Compound & Space group & Method & Remark & E_f [eV/atom] \\
\hline
C₆Ta₅Zr & P-3m1 & PBEsol & doubtful: it includes the strain energy of another functional's geometry & -0.73 \\
Al₃As₂Sb & Imm2 & revPBE & - & -0.39 \\
CoRuSi₄ & P4/mmm & SevenNet-0 (machine-learned potential) & - & -0.43 \\
NaPSn & P6₃mc & r2SCAN & - & -0.40 \\